First-principles data

SevenNet-l3i5 (machine-learned potential) run on Rb2HfCl4Br2 (I4/mmm, No. 139) finished: E_form = -1.93 eV per atom
r2SCAN run on CuAgCdGeS2Te2 (C2, No. 5) finished: E_form = -0.31 eV per atom
PET-OMat-S (machine-learned potential) run on CaZnLaAg (P4mm, No. 99) finished: E_form = -0.30 eV per atom
PBEsol run on Ba2Zn2SiIn (P-6m2, No. 187) finished: E_form = -0.32 eV per atom
SevenNet-l3i5 (machine-learned potential) run on CsIrS2 (P-3m1) finished: E_form = -0.55 eV per atom
r2SCAN run on GeSi9 (R3m, No. 160) finished: E_form = 0.01 eV per atom
r2SCAN+D3(BJ)-ATM run on Ti3RuCu4 (P4/mmm, No. 123) finished: E_form = -0.29 eV per atom
r2SCAN+D3(BJ)+SOC run on Ba5SSe4 (Immm) (remark: doubtful: it includes the strain energy of another functional's geometry) finished: E_form = -2.43 eV per atom
WC run on Rb2CuAuC4 (Pmmm, No. 47) finished: E_form = 0.37 eV per atom
HSE06 run on LaPdGaSn (R3m, No. 160) (remark: doubtful: it includes the strain energy of another functional's geometry) finished: E_form = -0.90 eV per atom
r2SCAN run on Mg3Zn5S5Te3 (P3m1, No. 156) finished: E_form = -0.98 eV per atom
LDA run on Y4AsSbBi2 (P2/m, No. 10) finished: E_form = -1.24 eV per atom
PBEsol run on Ta5Zn (P-62m, No. 189) finished: E_form = 0.24 eV per atom
RPA@r2SCAN run on ScZrTe (P4/nmm, No. 129) finished: E_form = -0.79 eV per atom
SevenNet-l3i5 (machine-learned potential) run on Ga5B2As4Sb3 (R3m) finished: E_form = 0.02 eV per atom
HSE06 run on W2Mo2Ru3Pt (Cmm2) (remark: doubtful: it includes the strain energy of another functional's geometry) finished: E_form = -0.04 eV per atom
LDA run on bismuth indate (Cm, No. 8) finished: E_form = -1.45 eV per atom
HSE06 run on Hg3ZnSe2STe (Cm, No. 8) finished: E_form = -0.40 eV per atom
SCAN run on CaPdAuGa2 (I-4m2, No. 119) (remark: doubtful: it includes the strain energy of another functional's geometry) finished: E_form = -0.73 eV per atom
r2SCAN run on Co3ZnAl2 (P4/mmm, No. 123) finished: E_form = -0.34 eV per atom
PBEsol run on NiCuAl (Imm2, No. 44) finished: E_form = -0.36 eV per atom
r2SCAN run on K2SrOsO6 (Fm-3m, No. 225) finished: E_form = -1.83 eV per atom
rVV10 run on Sc6YBiO12 (R-3, No. 148) (remark: doubtful: it includes the strain energy of another functional's geometry) finished: E_form = -3.34 eV per atom
mBEEF run on L21 YAu2In finished: E_form = -0.85 eV per atom